Simulation summary

Sc4Te3SeCl4 [Fmm2, no. 42] was studied in HSE06+D3, where its enthalpy of mixing ΔH_mix from the Pmmn end members ScSeCl and ScTeCl equals 10.44 meV atom⁻¹.